With DFT-HSE06, we obtain for Zn_i in monoclinic ZrO2 (P2_1/c) (remark: further charges may be stable) a trap level Et − Ev (0/2+) of 4.21 eV and a trap depth Ec − Et (0/2+) of 1.05 eV.
With r²SCAN with HSE06 band edges, we obtain for S_Se in Cu3 P1 S2 Se2 (Pmn2_1) (site 2a at 0 0.82 0.13, in the growth that favours it most) (remark: further charges may be stable) a formation energy for EF in the middle of the band gap of -0.06 eV.
With DFT-r2SCAN, we obtain for a (001) slab of Al5 Mg1 Rh6 (Immm) (top layer Rh2Al2, then Rh2Al2 and, on the other side, top layer MgRh2Al, then Rh2Al2) an average surface energy of 2.09 J m-2 and a half the trace of the mean surface stress tensor (tensile positive) of 2.5 N/m.
With DFT-r2SCAN, we obtain for the (101) surface of Cu2GaBSe4 (I-4) (ending in Cu over Se and Cu, from the bulk band edges) an electron affinity (EA) of 3.57 eV.
Calculations on As1 F1 Sr1 Zn1 (P4/nmm) with DFT-r2SCAN yield a Sr–F nearest-neighbor distance of 2.48 Å and a Zn–As nearest-neighbor distance of 2.56 Å.
Calculations on a (110) slab of Bi2 O5 Si1 (Cmc2_1) (top layer Bi, then O, from the bulk band edges) with DFT-HSE06 yield an electron affinity (EA) of 1.51 eV.
With r²SCAN+rVV10, we obtain for Bi2 Ge1 S4 (R-3m) a calculated minimum direct energy gap of 0.96 eV and a calculated band gap with SOC of 0.48 eV.
With r²SCAN+rVV10, we obtain for P2 S7 Sc1 Tl1 (C2) a P–S nearest-neighbor distance of 2.01 Å, a Sc–S nearest-neighbor distance of 2.55 Å and a Tl–S nearest-neighbor distance of 3.38 Å.
With DFT-r2SCAN, we obtain for the (111) surface of PuPt2 (Fd-3m) (ending in half a plane of Pt over Pu) an isotropic surface stress f (tensile positive) of 2.1 N/m.
With r²SCAN+rVV10, we obtain for a hole trapped by its own lattice distortion in Cs1 H2 Pt1 Rb1 (R3m) an energy gain upon self-trapping of 0.45 eV, an energy level above the valence band maximum of 1.01 eV, a lattice distortion energy of 0.56 eV and a hopping activation energy Ea of 0.14 eV.
With DFT-HSE06, we obtain for a random alloy of CuAl0.375In0.625Se2 (I-42d) a calculated band gap with SOC of 1.19 eV and a calculated bowing parameter b of the energy gap of 0.44 eV.
Calculations on V_In in In2 S4 Sr1 (Fddd) (site 32h at 0.09 0 0.95) with r²SCAN+rVV10 with HSE06 band edges (remark: further charges may be stable) yield a no. of unpaired e⁻ (charge +3) of 0.00, a no. of unpaired e⁻ (charge +2) of 1, a no. of unpaired e⁻ (charge +1) of 0.00, a no. of unpaired e⁻ (charge -1) of 0.00, a no. of unpaired e⁻ (charge -2) of 1 and a no. of unpaired e⁻ (charge -3) of 0.00.
With DFT-HSE06, we obtain for the F_O-Sn_In complex in bixbyite In2O3 (Ia-3) (remark: shallow levels aren't counted) a most favorable charge state for all EF from VBM to CBM of 2 e.
With DFT-r2SCAN, we obtain for a (20-1) slab of As1 Be1 P1 Sn1 (Cc) (top layer P, then Sn, from the bulk band edges) an ionisation energy of 5.32 eV.
With r²SCAN+rVV10, we obtain for Na2PdCl6 (R-3) a strain ε of the layer when freed from the bulk of -0.4 %, a d_interlayer (bulk) of 5.37 Å and a shortest interatomic distance between layers of 3.45 Å.
With r²SCAN+rVV10 with HSE06 band edges, we obtain for V_Hf in Hf1 S2 (P6_3/mmc) an E_ZPL (hole capture, initial charge -2) of 1.14 eV, a relaxation energy E_rel (hole capture, initial charge -2) of 0.44 eV, a mean phonon energy ħω for hole capture at q = -2 of 22 meV, a HR factor S, lower limit (h⁺ capture, charge state -2) of 20.4, a classical hole capture barrier from the configuration coordinate diagram (initial charge -2) of 0.28 eV and a vertical emission energy for radiative hole capture by the -2 state of 0.70 eV.
With r²SCAN+rVV10 with HSE06 band edges, we obtain for Sn_Zn in Sb2 Sn1 Zn1 (I-42d) (in the growth that favours it most) (remark: further charges may be stable) a formation energy for EF in the middle of the band gap of 0.97 eV.
Calculations on Ta3TeI7 (P63mc) with r²SCAN+rVV10 yield a layer exfoliation energy of 17.9 meV/Å², an E_exfoliation of 82 meV/atom, a vacuum level difference between the two sides of the monolayer of 0.72 eV and a layer thickness between outermost atomic planes of 3.98 Å.
With DFT-r2SCAN, we obtain for the B_Si-Ti_Si complex in beta-Si3N4 (P6_3/m) a trap level Et − Ev (−/0) of 0.32 eV and a trap level Et − Ev (2−/−) of 3.68 eV.
With DFT-r2SCAN, we obtain for a (010) slab of Ca1 P1 Pt1 (Pmc2_1) (top layer P, then Ca) a P surface-atom displacement along the outward normal, referenced to the slab center of 0.01 Å.
Calculations on O on P's site in β-CdP2 (P43212) (site 8b at 0.02 0.02 0.63) with r²SCAN with HSE06 band edges (remark: further charges may be stable) yield a zero-phonon energy for electron capture at a centre of charge +1 of 1.10 eV, a reorganization energy for electron capture by the q = +1 defect of 0.77 eV, a mean phonon energy ħω for electron capture at q = +1 of 7 meV, a Huang–Rhys factor (lower bound) for electron capture in the +1 charge state of 104.6 and a classical activation energy for non-radiative electron capture by a centre of charge +1 of 0.03 eV.
With DFT-HSE06, we obtain for O on P's site next to a vacancy of P in zinc-blende GaP (F-43m) (remark: the host may rearrange around O_P–v_P(0); O_P–v_P(-1) can rearrange into a lower defect; the host may rearrange around O_P–v_P(-1); O_P–v_P can rearrange into a lower defect) a trap level Et − Ev (−/0) of 1.40 eV and a trap depth Ec − Et (−/0) of 0.84 eV.
Calculations on a (001) slab of In8 Rh1 U2 (P4/mmm) (top layer 2 In, then UIn and, on the other side, top layer UIn, then 2 In) with DFT-r2SCAN yield an average surface energy of 1.01 J m-2 and a half the trace of the mean surface stress tensor (tensile positive) of 1.1 N/m.
With DFT-HSE06, we obtain for Cu vacancy in BaCuSi2P3 (P21/m) a trap level Et − Ev (−/0) of 0.03 eV and a trap depth Ec − Et (−/0) of 1.10 eV.
With r²SCAN with HSE06 band edges, we obtain for V_O in Mg1 O6 Ta2 (P4_2/mnm) (site 8j at 0.3 0.3 0.32) (remark: further charges may be stable) a trap level Et − Ev (+/2+) of 3.60 eV and a trap depth Ec − Et (+/2+) of 0.81 eV.
Calculations on V_K in K1 Na1 Te1 (Pnma) with r²SCAN+rVV10 with HSE06 band edges (remark: further charges may be stable) yield a trap level Et − Ev (−/0) of 0.68 eV and a trap depth Ec − Et (−/0) of 2.22 eV.
Calculations on a (110) slab of Ge2 Mg1 Mn1 O6 (C2/c) (top layer O, then Mn, from the bulk band edges) with r²SCAN+U yield an electron affinity (EA) of 4.11 eV.
With DFT-r2SCAN, we obtain for Cl on O's site next to F on O's site in alpha-Al2O3 (R-3c) a metastable trap level Et − Ev (+/2+) of 6.34 eV, a metastable trap level Et − Ev (0/+) of 5.72 eV, a metastable trap level Et − Ev (−/0) of 6.96 eV and a metastable trap level Et − Ev (2−/−) of 6.79 eV.
Calculations on the (10-1) surface of KNdGeS4 (P21) (ending in Nd over S) with r²SCAN+rVV10 (remark: 4f levels left out) yield an occupied surface-state energy relative to the VBM of 0.34 eV and an isotropic surface stress f (tensile positive) of -0.2 N/m.
Calculations on a (100) slab of Ba3 Ge1 Mg1 N4 (Pnna) (top layer 2 Ba, then 2 N and 2 N) with DFT-r2SCAN (remark: The ionisation energy lies outside the usual range, so it may be wrong) yield a surface formation energy of 0.89 J m-2.
Calculations on the (001) surface of C8HN4O2Rb (P21/c) (ending in N over C, from the bulk band edges) with DFT-HSE06 yield an ionisation energy of 7.02 eV.
Calculations on C on O's site in cubic Sc2O3 (Ia-3) with DD-RSH-CAM yield a trap level Et − Ev (2−/−) of 5.00 eV and a trap depth Ec − Et (2−/−) of 2.29 eV.